Calculated properties

Task: estimate the HSE06 result for Sc3Sb2Bi in No. 194.
Answer: DOS within ~0.4 eV of EF 0.156 states/eV per atom

Q: What does BEEF-vdW give for CoPdB2 in P21/c (+2% uniaxial strain along [010])?
A: The DOS within ~0.4 eV of EF is 0.485 states/eV per atom.

Q: What does LDA give for Y6Ga3O2 in I4/mmm?
A: The DOS within ~0.4 eV of EF is 0.455 states/eV per atom.

Q: What does WC give for FeSnNi6 in No. 123?
A: The DOS within ~0.4 eV of EF is 0.813 states/eV per atom, the spin polarization around the Fermi energy is -30.98 % and the largest single-site spin moment (m_max) is 2.893 μ_B.

Q: What does WC give for MnFeCoNi in No. 25 (on the lattice of MnFePtNi)?
A: The DOS within ~0.4 eV of EF is 1.390 states/eV per atom, the spin polarization around the Fermi energy is -17.54 % and the largest single-site spin moment (m_max) is 3.158 μ_B.

Task: estimate the PBEsol result for Ga2CrTeO8 in No. 65 (+2.4% biaxial strain in the (001) plane).
Answer: DOS within ~0.4 eV of EF 0.193 states/eV per atom, spin polarization around the Fermi energy 89.94 %, largest single-site spin moment (m_max) 1.967 μ_B and mean in-plane stress (negative in compression) 7.583 GPa

Q: What does PBEsol give for spinel ZnTi2O4 (-2% biaxial strain in the (111) plane)?
A: The DOS within ~0.4 eV of EF is 0.545 states/eV per atom, the E_strained − E_unstrained is 6.326 meV per atom and the mean in-plane stress (negative in compression) is -4.682 GPa.

Task: estimate the PBEsol result for Ta2OsIr2NiZn2 in No. 21 (C222 order).
Answer: DOS within ~0.4 eV of EF 0.426 states/eV per atom

Q: What does PBEsol give for W5VN6 in No. 156?
A: The DOS within ~0.4 eV of EF is 0.689 states/eV per atom.

Task: estimate the vdW-DF-cx result for La3Rh4Sn4 in No. 71.
Answer: DOS within ~0.4 eV of EF 0.660 states/eV per atom

Task: estimate the AM05 result for CuCoSnTe4 in No. 74.
Answer: DOS within ~0.4 eV of EF 0.535 states/eV per atom

Task: estimate the r2SCAN result for Ti7W5 in Cmmm.
Answer: DOS within ~0.4 eV of EF 1.318 states/eV per atom

Q: What does PBEsol give for VNbTaO6 in No. 102 (spins ferromagnetic)?
A: The DOS within ~0.4 eV of EF is 0.426 states/eV per atom, the spin polarization around the Fermi energy is 34.28 % and the largest single-site spin moment (m_max) is 1.611 μ_B.

Q: What does r2SCAN give for WMo11 in No. 71?
A: The DOS within ~0.4 eV of EF is 0.578 states/eV per atom.

Q: What does BEEF-vdW give for In5AlAs3Sb3 in No. 38 (remark: doubtful: this method may have relaxed the cell to another structure than the given one)?
A: The DOS within ~0.4 eV of EF is 0.408 states/eV per atom.

Task: estimate the r2SCAN result for ordered Mo0.5W0.5N in No. 187 (at 10 GPa).
Answer: DOS within ~0.4 eV of EF 0.524 states/eV per atom

Q: What does PBEsol give for PdSn3 in No. 64 (+0.5% biaxial strain in the (001) plane)?
A: The DOS within ~0.4 eV of EF is 0.370 states/eV per atom, the E_strained − E_unstrained is 0.349 meV per atom and the mean in-plane stress (negative in compression) is 0.666 GPa.

Q: What does optB88-vdW give for NbMo3Se3Te5 in P3m1?
A: The DOS within ~0.4 eV of EF is 0.300 states/eV per atom.

Task: estimate the PBEsol result for HfMo3V2N6 in No. 156.
Answer: DOS within ~0.4 eV of EF 0.428 states/eV per atom

Q: What does HSE06 give for Ti4CoCu8Al3 in No. 123 (remark: doubtful: the cells may be in different spin or electronic states, so their differences needn't come from the stated change)?
A: The DOS within ~0.4 eV of EF is 0.382 states/eV per atom, the spin polarization around the Fermi energy is 8.97 % and the largest single-site spin moment (m_max) is 2.083 μ_B.

Task: estimate the SOGGA result for Pt4Cu5Al3 in P3m1.
Answer: DOS within ~0.4 eV of EF 0.341 states/eV per atom

Task: estimate the LDA result for Fe3Cu in No. 25 (remark: doubtful).
Answer: DOS within ~0.4 eV of EF 1.245 states/eV per atom, spin polarization around the Fermi energy 21.20 %, largest single-site spin moment (m_max) 1.599 μ_B, magneto-crystalline anisotropy energy per atom (positive values indicate an easy axis) 0.001 meV per atom, uniaxial magnetocrystalline anisotropy constant Ku (positive for easy axis) 0.008 MJ/m³ and μ_orb of the most magnetic element 0.027 μ_B

Q: What does SOGGA give for Pb2Bi2S5 in No. 164 (P-3m1 order with 0% unlike pairs)?
A: The DOS within ~0.4 eV of EF is 0.442 states/eV per atom.

Task: estimate the rev-vdW-DF2 result for LuSe5 in No. 63 (-1.5% biaxial strain in the (010) plane).
Answer: DOS within ~0.4 eV of EF 0.459 states/eV per atom, E_strained − E_unstrained 3.779 meV per atom and mean in-plane stress (negative in compression) -1.666 GPa